Computed values

1. LaAuAl3Ga3 (P4mm): WC (remark: doubtful: it includes the strain energy of another functional's geometry) mixing enthalpy with respect to P4/mmm LaAuGa6 and P4/mmm LaAuAl6 -29.78 meV atom⁻¹